- reaction of adsorbed cyclo[CH(O)CH$_{2}$CH$_{2}$CHCHCH] with adsorbed O to adsorbed cyclo[CH(O)CH$_{2}$CHCHCHCH] and OH on Mo(110): rev-vdW-DF2 (remark: this method missed its lab check) activation barrier from the separately adsorbed reactants 1.44 eV
- IrF$_{6}$* + H* → IrF$_{5}$* + HF* step on the (211) surface of Ir: RPBE//rev-vdW-DF2 (remark: only an estimate, as no saddle converged) activation barrier from the separately adsorbed reactants 1.34 eV
- CH$_{2}$CO* + O* → CHCO* + OH* step on the (111) surface of Rh: RPBE//rev-vdW-DF2 (remark: a lower path, on which other bonds change too, may exist) activation barrier from the separately adsorbed reactants 1.32 eV
- CH$_{2}$CHCHCH$_{2}$O* + O* → CH$_{2}$CHCCH$_{2}$O* + OH* step on the (10$\bar{1}$1) surface of Ru: rev-vdW-DF2 (remark: this method missed its lab check) activation barrier from the separately adsorbed reactants 1.20 eV